{"compound": "ethylenediamine adsorbed on hydroxylated α-Al2O3(0001), with 15.3 bridging OH per nm²", "system": "coverage 0.73 per nm², intact", "method": "ωB97M-V//r2SCAN+rVV10", "remark": "not checked against measurements", "adsorption energy (negative if bound) [eV]": -0.87}
{"compound": "M-phase (P21/c) Hf0.5Zr0.5O2 (100) film with 6 layers of metal ions and vacuum on both sides", "system": "Hf and Zr in alternate planes, with 3 H2O taken up on each face per 27 Å² cell", "method": "HSE06 on r2SCAN+rVV10 geometries", "remark": "not checked against measurements; some molecules are loosely bound and turn easily; sensitive to the arrangement of H; the k-mesh can miss a band edge", "ionisation energy (mean of both faces) [eV]": 7.31, "electron affinity (mean of both faces) [eV]": 1.79, "calculated band gap (counting any surface states) [eV]": 5.52}
{"compound": "a-InGaZnO4 at a low density of 4.75 g/cm³", "system": "O atom (bonded to 2 In and 1 Ga; 2.63 Å from the defect) at an O vacancy (charge +2; the missing O was bonded to 2 In and 1 Ga; nearest metals Ga at 1.7 Å, In at 2.5 Å, In at 2.7 Å, Zn at 3.1 Å and In at 3.4 Å)", "method": "LAK on r2SCAN geometries", "remark": "such values missed their lab check; a learned potential made the glass", "quadrupole coupling C_Q of ¹⁷O [MHz]": 4.71}
{"compound": "gaseous SnF4(thf)", "system": "name: tetrafluoro(tetrahydrofuran)tin", "method": "ωB97M-V without VV10//ωB97X-D3(BJ)", "remark": "not checked against measurements", "mean static electronic polarizability [Å³]": 12.4}
{"compound": "wurtzite GaN", "space_group": "P63mc", "system": "Mg migration by the vacancy mechanism, path: the lowest for long-range travel within one plane, on Ga's site, paired with a vacancy of Ga, charge -4", "method": "r²SCAN", "remark": "the pair may not be bound; a rival form or path lies close; not checked against measurements", "lowest principal value of the saddle's elastic dipole less the ground state's orientation average (positive if it expands the crystal) [eV]": -11.5, "middle principal value of the saddle's elastic dipole less the ground state's orientation average (positive if it expands the crystal) [eV]": -2.9, "highest principal value of the saddle's elastic dipole less the ground state's orientation average (positive if it expands the crystal) [eV]": 5.5}
{"compound": "amorphous In-Ga-Zn oxide (In:Ga:Zn = 1:2:1)", "system": "O atom (bonded to 1 In, 1 Ga and 2 Zn; 3.28 Å from the defect) at interstitial H (charge -1; as H on metal; nearest metals Ga at 1.6 Å, Zn at 2.1 Å, Ga at 2.7 Å, Ga at 3.1 Å and Ga at 3.2 Å)", "method": "LAK on r2SCAN geometries", "remark": "such values missed their lab check; a learned potential made the glass; usually not the lowest form at this charge; includes a lasting rearrangement of the glass; the sign means little, as η is near 1", "quadrupole coupling C_Q of ¹⁷O [MHz]": -3.41}
{"compound": "atomic F adsorbed on bare rutile GeO2(110)", "system": "coverage 0.93 per nm²", "method": "RPBE-D3//r2SCAN+rVV10", "remark": "not checked against measurements; a self-trapped state could be lower; the gap nearly closes, so it's sensitive to the cell and method; depends on the slab's thickness", "adsorption energy (negative if bound) [eV]": -2.35, "adsorption energy (against half a free F2 molecule) [eV]": -1.37}
{"compound": "amorphous In-Ga-O with In:Ga = 1:1", "system": "11 non-hydroxyl O atoms (those within 4 Å of the defect) at interstitial H (charge -1; as a hydroxyl; nearest metals Ga at 2.5 Å, In at 2.7 Å, Ga at 2.8 Å, In at 3.1 Å and Ga at 3.3 Å)", "method": "r²SCAN", "remark": "not checked against measurements; a learned potential made the glass; it may ionize in a larger cell; metals trap two of the electrons, and in HSE06 such forms are almost never as stable as charge +1; includes a lasting rearrangement of the glass; without the cell's charged background, about 0.2 eV higher per unit of positive charge", "mean initial-state O 1s binding-energy shift (relative to the same atoms without the defect) [eV]": -0.13}
{"compound": "β-Si3N4(0001) with 6.0 NH2/nm² and 6.0 NH/nm²", "system": "gain peak (mostly the scissor of NH2 bonded to two Si) in the infrared difference spectrum (after less before, reacting groups only, field normal to the surface, 20 cm-1 line width) of the step N-MoF5* + N2H4 → N-MoF4(NHNH2)* + HF (earlier: MoF6 binds at N-H and loses F as HF; one surface proton had also moved), 1.5 nm² cell", "method": "r2SCAN+rVV10", "remark": "such values missed their lab check in r2SCAN+rVV10; the product may have lower forms", "harmonic wavenumber [cm-1]": 1575}
{"compound": "gas-phase dissociative electron attachment e⁻ + Me2C=CH2 → CH3CCH2⁻ + CH3", "system": "parent molecule: isobutene", "method": "CCSD(T)//ωB97X-D3(BJ)", "remark": "not checked against measurements", "thermochemical threshold energy at 0 K [eV]": 3.54}
{"compound": "TiO2 in the α-PbO2 structure with 5 Ti replaced by Hf in a cell of 8 formula units", "system": "one quasi-random cell, stress-free", "method": "r2SCAN+rVV10", "remark": "this method missed its lab check; these methods wrongly put other TiO2 phases below rutile; the α-PbO2-type cell's phonons weren't tested", "energy relative to the rutile phase [meV per formula unit]": -43.1}
{"compound": "Ru-substituted hexagonal MoSi2(10-11) (one Mo site, 4.6 Å below the Si-terminated surface)", "method": "rev-vdW-DF2", "height of Ru above the clean surface's top atoms [Å]": -4.61, "displacement of Ru from the lattice site [Å]": 0.07, "distance from Ru to the nearest Si [Å]": 2.54, "Bader charge of Ru [e]": -0.63, "largest displacement of a host atom [Å]": 0.08}
{"compound": "amorphous multicomponent oxide with In, Ga and Zn cations in a mole ratio of 3:1:2", "system": "O atom (bonded to 1 Ga and 3 Zn at 1.83 to 2.11 Å), defect-free, quenched sample 7", "method": "HSE06 on r2SCAN geometries", "remark": "such values missed their lab check; a learned potential made the glass", "quadrupole coupling C_Q of ¹⁷O [MHz]": 1.86}
{"compound": "3C-SiC", "space_group": "F-43m", "system": "interstitial Mg, in the lowest form on its migration path", "method": "HSE", "remark": "not checked against measurements", "isotropic principal value of the elastic dipole (positive if it expands the crystal) (charge +2, Fermi level at the valence band top) [eV]": 18.8}
{"compound": "surface-bound CO on the (10-11) facet of ruthenium", "system": "0.93 nm² cell", "method": "r2SCAN+rVV10//rev-vdW-DF2", "remark": "a forced packing, past saturation", "mean adsorption energy per adsorbate (negative if bound) (16.2 per nm²) [eV]": -1.55}
{"compound": "a-MoO3 with 4.1 OH/nm² (Mo native oxide model)", "system": "reaction C3H9OSi* + H2O → C3H10OSi + OH* at a full inhibitor layer of (dimethylamino)trimethylsilane (bound by SiMe3(NMe2) + H* → SiC3H9* + C2H7N; 2.7 per nm²), 1.46 nm² cell", "method": "ωB97M-V//r2SCAN+rVV10", "remark": "r2SCAN+rVV10 missed its lab check on layers' densities and losses; a higher saddle may lie on the way; one patch of a glass that a learned potential made", "activation barrier (from the adsorbed state) [eV]": 0.63, "transition-state energy (relative to the separated reactants) [eV]": 0.23}